First-principles data

Sr,W co-doped antipolar orthorhombic Pbca Hf0.5Zr0.5O2 with 3.12% Sr and 3.12% W on the cation sites (0 GPa, Hf15Zr15SrWO64 quasirandom supercell, single configuration) was studied in r2SCAN+rVV10, where its CN_eff(W) equals 6.5, its average length of bonds to W equals 1.981 Å, its CN_eff(O) equals 3.3 and its average length of bonds to O equals 2.132 Å.